Simulation summary

Oxygen-site nitrogen in wurtzite BeO was studied in HSE06 (remark: not checked against measurements), where its q_min (lowest stable charge state) equals -1 e. a neutral Te atom interacting with a neutral I atom in vacuum (lowest electronic state found, head-on collision, vs. center-of-mass energy) was studied in scalar-relativistic LDA (remark: not checked against measurements), where its r_min at 1000 eV equals 0.744 Å and its r_min at 3000 eV equals 0.535 Å. SiH2Cl adsorbed on Si-terminated HfSi(210) (axes b < c < a) was studied in RPBE//rev-vdW-DF2 (remark: the same calculation in rev-vdW-DF2 missed its lab check), where its formation energy referenced to gas-phase SiH4, HCl and H2 equals -1.25 eV. Within transition-state theory on HSE06-D3(BJ)//r²SCAN+rVV10 with a ωB97M-V cluster correction, the reaction SiH3Cl(g) → SiH3* + Cl* (dissociative adsorption) at the two atoms of the upper terrace's last dimer (bare Si and bare Si) on otherwise H-covered Si(001)-2×1 with rebonded SB steps (4.73 nm² cell) (remark: r2SCAN+rVV10 missed its lab check on barriers) is found to have a log10 of the surface reaction rate constant in s⁻¹, starting from the adsorbed state, at 800 °C of 10.7 and a log10 of the surface reaction rate constant in s⁻¹, starting from the adsorbed state, at 1000 °C of 10.8. cubic SiC (3C, F-43m) with 3.7% of the carbon atoms replaced by germanium (1.8×10²¹ cm⁻³) (neutral dopants on a regular lattice, r2SCAN cell of the dopant-free crystal, SOC off) was studied in HSE06 on r²SCAN geometries (remark: not checked against measurements), where its number of mobile carriers per dopant in the bands of the host equals 0.00, its calculated host E_g without dopants equals 2.224 eV and its calculated lowest unoccupied minus highest occupied band energy in the doped supercell over the k-point set equals 1.353 eV. the gas-phase dissociative electron attachment e⁻ + Mn(OH)2 → Mn(OH) + OH⁻ was studied in ωB97M-V//ωB97X-D3(BJ) (remark: not checked against measurements), where its thermochemical threshold E_th(0 K) equals 2.69 eV. Within ωB97X-D3(BJ), gaseous BH2(OH2)⁻ (singlet, in loosely held pieces, anion of: aquadihydridoboron) is found to have a stockholder (Hirshfeld) charge on B of -0.04 e. the reaction ZrCl3(OAc)(g) + e⁻ → ZrCl3⁺(g) + OAc⁻(g) + e⁻ was studied in ωB97M-V//ωB97X-D3(BJ) (remark: not checked against measurements), where its thermochemical threshold E_th(0 K) equals 10.02 eV. Within r²SCAN on HSE06 geometries, oxygen-site nitrogen in monoclinic ZrO2 (charge +2, spin 1/2, on the O site with 3 Zr at a mean 2.09 Å, about C1 symmetry, nucleus: Zr with 7 O at 2.07 to 2.30 Å, 3.13 Å from the atom with the most spin) is found to have a C_Q(⁹¹Zr) of -42.6 MHz and a Voronoi spin population of the atom of 0.007 electrons. the gas-phase reaction Si(OCH3)3(CH2CH2CH3) + Si(OH)2(OSiH3)2 → Si(OCH3)2(CH2CH2CH3)(OSi(OH)(OSiH3)2) + CH3OH (second reactant: a molecular model of a geminal silanol; surface modeled: silica) was studied in transition-state theory with Eckart tunneling on ωB97M-V//ωB97X-D3(BJ) (remark: not checked against measurements), where its log₁₀[k_∞(100 °C)/(cm³ molec⁻¹ s⁻¹)] equals -26.8, its log₁₀[k_∞(200 °C)/(cm³ molec⁻¹ s⁻¹)] equals -25.0, its log₁₀[k_∞(300 °C)/(cm³ molec⁻¹ s⁻¹)] equals -23.8 and its log₁₀[k_∞(400 °C)/(cm³ molec⁻¹ s⁻¹)] equals -22.9. Within transition-state theory on HSE06-D3(BJ)//r²SCAN+rVV10, H2O adsorbed on a full inhibitor layer of (dimethylamino)trimethylsilane (bound by SiMe3(NMe2) + H* → SiC3H9* + C2H7N; 2.8 per nm²) on native copper oxide modeled as Cu2O(100) with 5.6 bridging OH nm⁻² (1.43 nm² surface unit cell, gas-phase pressure of 10 Pa) (remark: r2SCAN+rVV10 missed its lab check on layers' densities and losses) is found to have a log10 of the equilibrium site occupancy (fraction of sites) by the intact molecule at 250 °C, neglecting reactions of -12.0. Within r²SCAN+rVV10, one Ta atom on free-standing single-layer h-BN with a tetravacancy (one N and its three neighbours) where O replaces each of the 6 rim atoms (most stable binding configuration) is found to have a d_⊥ from the sheet mid-plane of 0.37 Å, a net atomic charge of Ta from Bader analysis of 0.89 e, a Hirshfeld spin moment of Ta of 2.65 μ_B, a total spin moment of the cell of 3 μ_B, a shortest Ta–O interatomic distance of 2.15 Å and a shortest Ta–B interatomic distance of 2.16 Å. Within optB88-vdW//rev-vdW-DF2, the MoI(a) → Mo(a) + I(a) dissociation step on the Mo(110) facet (remark: the same calculation in rev-vdW-DF2 missed its lab check) is found to have a barrier height from the adsorbed reactant to the transition state of 0.13 eV. The reaction Si-H* + Hf(NMe2)4 → Si-Hf(NMe2)3* + HNMe2 (Hf(NMe2)4 = tetrakis(dimethylamido)hafnium) on H/Si0.5Ge0.5(100)-(2×1) (two H per dimer, one on each atom) (1.22 nm² surface unit cell, gas-phase pressure of 10 Pa) was studied in transition-state theory on HSE06-D3(BJ)//r²SCAN+rVV10 (remark: r2SCAN+rVV10 missed its lab check on sticking probabilities; a lower path may exist; one random arrangement of the alloy; with estimated vibrations), where its base-10 logarithm of the per-site net rate in s⁻¹ at 150 °C, assuming no competing reactions equals 0.0, its base-10 logarithm of the per-site net rate in s⁻¹ at 250 °C, assuming no competing reactions equals -0.5, its base-10 logarithm of the per-site net rate in s⁻¹ at 350 °C, assuming no competing reactions equals -0.8 and its base-10 logarithm of the per-site net rate in s⁻¹ at 450 °C, assuming no competing reactions equals -1.0. the reaction BF(NH3)(g) + e⁻ → BF(g) + NH3⁺(g) + 2e⁻ was studied in ωB97M-V//ωB97X-D3(BJ) (remark: not checked against measurements), where its thermochemical threshold E_th(0 K) equals 10.16 eV. The reaction RuO4 → RuO3* + O* at a full inhibitor layer of ethanethiol (bound by EtSH → C2H5S* + ½ H2; 5.0 per nm²), less one molecule per cell, on bare (100) face of TiN (1.78 nm² periodic slab model) was studied in optB88-vdW//r²SCAN+rVV10 (remark: not checked against measurements; its electronic state is in doubt; other bonds change too; the inhibitors move aside, over an unknown barrier), where its TS energy relative to separated reactants equals -4.91 eV, its transition-state energy relative to the adsorbed state equals 1.11 eV, its TS energy on the inhibited surface relative to that on the uninhibited surface, each at its best site equals 1.15 eV and its reaction energy with the products still adsorbed, referenced to the separated reactants equals -5.15 eV. Within DD-PBE0, hydrogen interstitial defect in a-Ga-Zn-O, Ga/Zn = 1/2 (156-atom supercell, sample 7, E_F at the CBM, referenced to ½H2) (remark: a learned potential made the glass; the activation energy is too high, to judge by measurements) is found to have an E_f + E_m (lowest formation energy, long-range migration barrier), q = +1 of 1.05 eV. Within RPBE//rev-vdW-DF2, the reaction WO(CH3)F3* + H* → WOF3* + CH4* on W(110) (remark: this method puts whole depositions too far uphill) is found to have a ΔE_rxn (species adsorbed separately) of -0.83 eV. interstitial H in amorphous In-Ga-Zn oxide (In:Ga:Zn = 2:2:1) (mean over 3 sites with 3 In around the hydroxyl's O) was studied in HSE06 (remark: a learned potential made the glass; not checked against measurements), where its E_m,min for one proton hop to another O, q = +1 equals 0.75 eV. the gas-phase protolysis Si(CH3)3(N(CH3)2) + CH3OH → Si(CH3)3(OCH3) + HN(CH3)2 was studied in transition-state theory with Eckart tunneling on ωB97M-V//ωB97X-D3(BJ) (remark: this method missed its lab check on rates), where its log₁₀[k_∞(100 °C)/(cm³ molec⁻¹ s⁻¹)] equals -25.5, its log₁₀[k_∞(200 °C)/(cm³ molec⁻¹ s⁻¹)] equals -23.3, its log₁₀[k_∞(300 °C)/(cm³ molec⁻¹ s⁻¹)] equals -21.8 and its log₁₀[k_∞(400 °C)/(cm³ molec⁻¹ s⁻¹)] equals -20.8. Within r²SCAN-D4//ωB97X-D3(BJ), the gas-phase dissociative electron attachment e⁻ + Rh(MeCp)(cod) → Rh(cod) + MeCp⁻ (cod: 1,5-cyclooctadiene) (remark: not checked against measurements) is found to have a thermochemical threshold E_th(0 K) of 2.34 eV. NO adsorbed on Si-terminated Mo5Si3(110) was studied in detailed balance with unit sticking on RPBE//rev-vdW-DF2 (remark: the same calculation in rev-vdW-DF2 missed its lab check on binding energies), where its log10 of the desorption rate constant in s⁻¹ at 200 °C equals -3.3, its log10 of the desorption rate constant in s⁻¹ at 300 °C equals 0.3 and its log10 of the desorption rate constant in s⁻¹ at 400 °C equals 2.8. Within r²SCAN-D4//ωB97X-D3(BJ), the gas-phase dissociative ionization e⁻ + In(tBu)2 → In(tBu)⁺ + tBu + 2 e⁻ (remark: not checked against measurements) is found to have a thermochemical threshold E_th(0 K) of 6.88 eV. Within r2SCAN, one impact of a neutral 35 eV Ar atom on single-layer MoS2 (incident along the normal, aimed at a point 0.1 Å from the middle of the widest gap between the top atoms, on a line that passes 1.73 Å from S at the top and 1.87 Å from S at the top, slab at 0 K, at the moment of the greatest force on the projectile) (remark: not checked against measurements; one trajectory, not a mean) is found to have a PE vs. resting slab + distant projectile of 11.91 eV.